Calculated properties

Al₄N₃P [P4̄3m]; r²SCAN+D3(BJ); computed band gap Eg: 0.17 eV
NiSb2 [Fm-3m]; PBEsol+DMFT; computed band gap Eg: 0.00 eV